Computed values

Experimentally, MgCl2 (R-3m) has a band gap of 9.2 eV. We ran PBE+D3(BJ) on alpha-magnesium chloride (#166) and found that its calculated smallest valence-to-conduction band gap at the same k-point is 5.583 eV.
When ordered PbS0.5Se0.25Te0.25 (#6) (+1.5% isotropic strain within the (100) plane) is calculated with LDA (remark: doubtful: the gap is so narrow that the bands may be crossed or inverted), the calculated smallest valence-to-conduction band gap at the same k-point is 0.453 eV.
We ran PBEsol0 on ordered Ge0.3Si0.7 (#44) (at a pressure of 6 GPa) and found that its calculated smallest valence-to-conduction band gap at the same k-point is 1.476 eV.
We ran PBE on GeSiN2O (#4) (+2.4% biaxial strain parallel to (001), zero out-of-plane strain) and found that its calculated smallest valence-to-conduction band gap at the same k-point is 3.059 eV.
We ran mBJ on Ti3SiO8 (#12) (in the unit cell of Sn3SiO8) and found that its calculated smallest valence-to-conduction band gap at the same k-point is 2.305 eV.
We ran AM05 on TiSiO4 (P2) (at 5 GPa) and found that its calculated smallest valence-to-conduction band gap at the same k-point is 3.769 eV.
When ordered AgAl0.5In0.5Te2 (#82) (-0.8% isotropic strain within the (001) plane) is calculated with HSE06@PBE, the calculated smallest valence-to-conduction band gap at the same k-point is 1.416 eV.
We ran PBE on Ti2Sr2O3Se3 (#65) (at a pressure of 6 GPa) (remark: doubtful: the gap is so narrow that the bands may be crossed or inverted) and found that its calculated smallest valence-to-conduction band gap at the same k-point is 0.093 eV.